| Compound | Case | Method | Remark | Activation barrier relative to the adsorbed state [eV] |
|---|---|---|---|---|
| 4H-SiC(0001), with one H on each top Si atom | reaction Mo(PhEt)2 → Mo(PhEt)* + PhEt (Mo(PhEt)2 = bis(ethylbenzene)molybdenum), 0.98 nm² cell | rev-vdW-DF2//r2SCAN+rVV10 | r2SCAN+rVV10 missed its lab check on barriers; a lower path may exist; crowded by its periodic images; on the hexagonally stacked one of this polytype's two terraces | 2.23 |
| Si0.5Ge0.5(100)-(2×1), with one H on each dimer atom | reaction MoF6 → MoF5* + F* (opening one of the surface's Si-Ge bonds), 1.22 nm² cell | HSE06-D3(BJ)//r2SCAN+rVV10 | r2SCAN+rVV10 missed its lab check on barriers; a spin crossing wasn't calculated; an electron probably moves on adsorption; from a constrained structure, not a true saddle; its electronic state is in doubt; one random arrangement of the alloy; the path was followed in a higher electronic state | 0.44 |